Computed values

We ran DFT (PBEsol) on Nb on the Ta site (Nb_Ta) (site 2 of 2) in CaZrTa2O8 in C2 (1 in 4) and found that its substitution energy is 0.40 eV.

We ran r2SCAN meta-GGA on Te on the As site (Te_As) in Sr4As2O in I4/mmm (1 in 10) and found that its substitution energy is 0.19 eV.

We ran PET-OMat-S (machine-learned potential) on Pt on the Ni site (Pt_Ni) in CoNiSi4 in P4/mmm (1 in 4) and found that its substitution energy is -0.01 eV.

We ran DFT (PBEsol) on Ag on the Ir site (Ag_Ir) (site 2 of 2) in PaIr3 in P4/mmm (under +2.4% of biaxial strain in the (001) plane, 1 in 24) (remark: doubtful) and found that its substitution energy is 1.14 eV.

We ran r2SCAN meta-GGA on Nb substituting for Ta in TaV4Cr in F-43m (1 in 4) and found that its substitution energy is 0.27 eV.

We ran DFT-LDA on Sb substituting for Nb in NbWTe4 in P-6m2 (1 in 4) (remark: doubtful: it includes the strain energy of another functional's geometry) and found that its substitution energy is 2.55 eV.

We ran DFT (PBE) on Bi on the Si site (Bi_Si) in WSiC2 in P63mc (1 in 8) and found that its substitution energy is 3.74 eV.

We ran r2SCAN meta-GGA on N on the S site (N_S) in zinc-blende ZnS (1 in 16) (remark: doubtful) and found that its substitution energy is 3.42 eV.

When Al substituting for Si (site 1 of 2) in HfSnSi2O8 in I-4m2 (1 in 6) is calculated with DFT (PBEsol), the substitution energy is 2.59 eV.

When Al on the Zn site (Al_Zn) in Cu2ZnGeTe4 in I-4 (1 in 5) is calculated with PET-OMAD-S (machine-learned potential), the substitution energy is 0.08 eV.

We ran PET-MAD-S 1.6 (machine-learned potential) on B on the Si site (B_Si) (4-fold site) in Si2CGe in P3m1 (1 in 18) and found that its substitution energy is -0.68 eV.

When P on the S site (P_S) in WMoSTe3 in P3m1 (1 in 4) is calculated with rev-vdW-DF2, the substitution energy is 1.20 eV.

We ran DFT (PBE) on Ag on the Ca site (Ag_Ca) in CaIn2O4 in I41/amd (1 in 4) (remark: doubtful: it includes the strain energy of another functional's geometry) and found that its substitution energy is 6.68 eV.

When Ge on the Ga site (Ge_Ga) in Cd2GaTaP4 in Pmm2 (1 in 4) is calculated with DFT (PBEsol), the substitution energy is 0.60 eV.

When Bi on the Si site (Bi_Si) (next to 4 C) in ordered Si1.5Ge0.5C in I-4m2 (1 in 15) is calculated with MACE-MPA-0 (machine-learned potential), the substitution energy is 3.97 eV.

We ran r2SCAN meta-GGA on Zn on the Ag site (Zn_Ag) in Na3AgIn2 in Fd-3m (1 in 4) and found that its substitution energy is 0.18 eV.

We ran PET-OMat-S (machine-learned potential) on Fe substituting for Cu in CoCu in P63/mmc (1 in 18) and found that its substitution energy is -0.14 eV.

When Ga on the Ge site (Ga_Ge) in GeSb2Te4 in R-3m (1 in 4) is calculated with r2SCAN meta-GGA, the substitution energy is -0.46 eV.

We ran DFT (PBE) on Ge substituting for As (site 1 of 3) in Nb6As5P in C2 (1 in 15) (remark: doubtful: it includes the strain energy of another functional's geometry) and found that its substitution energy is 0.89 eV.

When Ag on the Mg site (Ag_Mg) in Li7Mg in P-6m2 (1 in 6) is calculated with DFT (PBE) (remark: doubtful: it includes the strain energy of another functional's geometry), the substitution energy is -0.41 eV.

When Pb substituting for Cu in CuAl in P-6m2 (1 in 18) is calculated with r2SCAN+SOC (remark: doubtful: it includes the strain energy of another functional's geometry), the substitution energy is 3.35 eV.

When Ta on the Mo site (Ta_Mo) in W2MoSi6 in C222 (1 in 4) is calculated with DFT (PBEsol), the substitution energy is 0.03 eV.

We ran DFT (PBE) on Bi on the Nb site (Bi_Nb) in HfNbO4 in P-4m2 (1 in 4) (remark: doubtful: it includes the strain energy of another functional's geometry) and found that its substitution energy is 1.42 eV.

When K substituting for La in LaAu in Cmcm (1 in 12) is calculated with vdW-DF-C09 (remark: doubtful: it includes the strain energy of another functional's geometry), the substitution energy is 1.59 eV.